Simulation summary

Crystal; Space group; Method; Result; measured
monoclinic HfZr2C2 (hafnium zirconium carbide); C2/c, #15; the Boltzmann equation for a metal (on r²SCAN's electron-phonon coupling, with PBEsol's spin-orbit correction); "electron λ_mfp (300 K, r2SCAN, any SOC correction applied) 5.9 nm; resistivity due to electron-phonon scattering at 300 K 31.01 uOhm cm; r2SCAN square-wire resistivity ρ (w = 8 nm, T = 300 K, any SOC correction included) 38.6 uOhm cm; τ_Drude (300 K, r2SCAN, SOC-corrected where applicable) 11.8 fs; resistivity along the most resistive direction divided by that along the least resistive (r²SCAN, any spin-orbit correction included) 1.91; electrical resistivity due to phonon scattering at 300 K in the direction of highest conductivity (r²SCAN plus any spin-orbit coupling correction) 25.71 uOhm cm"; -
monoclinic Zr4C3 (zirconium carbide); C2/m, #12; phonons alone in r²SCAN, at 300 K; "electron λ_mfp (300 K, r2SCAN, any SOC correction applied) 7.6 nm; resistivity due to electron-phonon scattering at 300 K 30.08 uOhm cm"; ZrC0.75 (alloy, Fm-3m): resistivity = 130.2 μΩ cm (polycrystal, 298 K, pressed and sintered)
VW; Cmmm; the Boltzmann equation for a metal (on r²SCAN's electron-phonon coupling, with PBEsol's spin-orbit correction); "electron λ_mfp (300 K, r2SCAN, any SOC correction applied) 7.6 nm; phonon-limited electrical resistivity at 300 K (r2SCAN, including any spin-orbit correction) 9.57 uOhm cm; r2SCAN square-wire resistivity ρ (w = 8 nm, T = 300 K, any SOC correction included) 15.5 uOhm cm; τ_Drude(300 K) 10.6 fs; resistivity along the most resistive direction divided by that along the least resistive (r²SCAN, any spin-orbit correction included) 1.08; electrical resistivity due to phonon scattering at 300 K in the direction of highest conductivity (r²SCAN plus any spin-orbit coupling correction) 9.25 uOhm cm"; -
monoclinic La2Pd6Sb (lanthanum palladium antimonide); C2/m, #12; the Boltzmann equation for a metal (on r²SCAN's electron-phonon coupling, with PBEsol's spin-orbit correction); "electron λ_mfp (300 K, r2SCAN, any SOC correction applied) 3.1 nm; resistivity due to electron-phonon scattering at 300 K 84.77 uOhm cm; r2SCAN square-wire resistivity ρ (w = 8 nm, T = 300 K, any SOC correction included) 94.9 uOhm cm; τ_Drude (300 K, r2SCAN, SOC-corrected where applicable) 6.7 fs; resistivity along the most resistive direction divided by that along the least resistive (r²SCAN, any spin-orbit correction included) 1.55; electrical resistivity due to phonon scattering at 300 K in the direction of highest conductivity (r²SCAN plus any spin-orbit coupling correction) 68.44 uOhm cm"; -
Zr2AlC MAX phase; P63/mmc; phonons alone in r²SCAN, at 300 K; "electron λ_mfp (300 K, r2SCAN, any SOC correction applied) 8.5 nm; resistivity due to electron-phonon scattering at 300 K 23.47 uOhm cm"; -
Y4InN3; P63/mmc; phonons alone in r²SCAN, at 300 K; "electron λ_mfp (300 K, r2SCAN, any SOC correction applied) 9.7 nm; resistivity due to electron-phonon scattering at 300 K 28.96 uOhm cm"; -
MnP-type WP; -; the Boltzmann equation for a metal (on r²SCAN's electron-phonon coupling, with PBEsol's spin-orbit correction); "electron λ_mfp (300 K, r2SCAN, any SOC correction applied) 4.3 nm; phonon-limited electrical resistivity at 300 K (r2SCAN, including any spin-orbit correction) 43.93 uOhm cm; r2SCAN square-wire resistivity ρ (w = 8 nm, T = 300 K, any SOC correction included) 45.9 uOhm cm; τ_Drude(300 K) 8.9 fs; resistivity along the most resistive direction divided by that along the least resistive (r²SCAN, any spin-orbit correction included) 2.46; electrical resistivity due to phonon scattering at 300 K in the direction of highest conductivity (r²SCAN plus any spin-orbit coupling correction) 32.74 uOhm cm"; -
trigonal Ti6N (titanium nitride); P-31m, #162; phonons alone in r²SCAN, at 300 K; "electron λ_mfp (300 K, r2SCAN, any SOC correction applied) 2.9 nm; phonon-limited electrical resistivity at 300 K (r2SCAN, including any spin-orbit correction) 96.15 uOhm cm"; -
fcc Zr; -; phonons alone in r²SCAN, at 300 K; "electron λ_mfp (300 K, r2SCAN, any SOC correction applied) 2.0 nm; phonon-limited electrical resistivity at 300 K (r2SCAN, including any spin-orbit correction) 34.18 uOhm cm"; -
orthorhombic Sc2AlSi (scandium aluminum silicide); Amm2, #38; phonons alone in r²SCAN, at 300 K; "electron λ_mfp (300 K, r2SCAN, any SOC correction applied) 7.0 nm; phonon-limited electrical resistivity at 300 K (r2SCAN, including any spin-orbit correction) 26.08 uOhm cm"; -
monoclinic Y2Rh2Sn intermetallic; C2/c, #15; the Boltzmann equation for a metal (on r²SCAN's electron-phonon coupling, with PBEsol's spin-orbit correction); "electron λ_mfp (300 K, r2SCAN, any SOC correction applied) 2.6 nm; phonon-limited electrical resistivity at 300 K (r2SCAN, including any spin-orbit correction) 85.85 uOhm cm; r2SCAN square-wire resistivity ρ (w = 8 nm, T = 300 K, any SOC correction included) 77.7 uOhm cm; τ_Drude (300 K, r2SCAN, SOC-corrected where applicable) 7.0 fs; resistivity anisotropy ρ_max/ρ_min 2.47; electron-phonon resistivity at 300 K along the direction of highest conductivity 61.29 uOhm cm"; -
C54 TiSi2; Fddd; phonons alone in r²SCAN, at 300 K; "electron λ_mfp (300 K, r2SCAN, any SOC correction applied) 12.2 nm; phonon-limited electrical resistivity at 300 K (r2SCAN, including any spin-orbit correction) 11.13 uOhm cm"; -